DFT results

With a mean-field microkinetic model on RPBE//rev-vdW-DF2 (worse than guessing on published processes), we obtain for the Ru(CO)5/CH3OH thermal ALD process for Ru on Ru(0001) (doses: 10 Pa for 2 s then 100 Pa for 10 s, with 5 s purges) (remark: this model missed its lab check; the model has no sink for the precursor's carbon, so any that stays limits growth; unlimited, CVD-like growth from an endless supply of gas, with solid C favoured) a net number of Ru atoms deposited per unit area per cycle at 100 °C of 770 atoms/nm², a net number of Ru atoms deposited per unit area per cycle at 200 °C of 130000 atoms/nm² and a net number of Ru atoms deposited per unit area per cycle at 300 °C of 140000 atoms/nm².